Computed values

With r²SCAN, we obtain for Hf₄TaOs₅ (P4/mmm) a heat of formation of -0.68 eV/atom.